PuFeTlO6 in P-31c by r²SCAN => nearest neighbours (Fe–O) 2.01 Å, nearest neighbours (Pu–O) 2.06 Å, nearest neighbours (Tl–O) 2.29 Å
Ni2CoLa2 in Immm by r²SCAN => nearest neighbours (Ni–Ni) 2.43 Å, nearest neighbours (Co–Ni) 2.44 Å, nearest neighbours (La–Ni) 3.02 Å
ZrHfBiO6 in Cmm2 by r²SCAN => nearest neighbours (Hf–O) 2.03 Å, nearest neighbours (Zr–O) 2.03 Å, nearest neighbours (Bi–O) 2.12 Å
K3Tl2AgI6 in C2/m by r2SCAN+rVV10 => nearest neighbours (Ag–I) 3.15 Å, nearest neighbours (K–I) 3.42 Å, nearest neighbours (Tl–I) 3.44 Å
Pt2Pd3Fe in Cmmm by r²SCAN => nearest neighbours (Fe–Pd) 2.70 Å, nearest neighbours (Pd–Pd) 2.71 Å, nearest neighbours (Pd–Pt) 2.71 Å
Nb2EuBa3O9 in P-3m1 by r²SCAN => nearest neighbours (Nb–O) 1.92 Å, nearest neighbours (Eu–O) 2.33 Å, nearest neighbours (Ba–O) 2.92 Å
Ir2Y5O12 in C2/m by r²SCAN => nearest neighbours (Ir–O) 1.95 Å, nearest neighbours (Y–O) 2.29 Å
LuB12H12 in C2/c by r²SCAN => nearest neighbours (B–H) 1.19 Å, nearest neighbours (Lu–H) 2.19 Å
CaMg5Pd2 in Immm by r²SCAN => nearest neighbours (Mg–Pd) 2.61 Å, nearest neighbours (Ca–Pd) 3.20 Å
BaMgZnGa2 in I-4m2 by r²SCAN => nearest neighbours (Ga–Ga) 2.62 Å, nearest neighbours (Mg–Ga) 2.74 Å, nearest neighbours (Zn–Ga) 2.74 Å, nearest neighbours (Ba–Ga) 3.50 Å
strontium hafnate (SrHfO3) in P4/mbm by r²SCAN => nearest neighbours (Hf–O) 2.08 Å, nearest neighbours (Sr–O) 2.63 Å
C6H13NO3 in P-1 by r2SCAN+rVV10 => nearest neighbours (H–N) 1.06 Å, nearest neighbours (C–H) 1.09 Å, nearest neighbours (C–O) 1.26 Å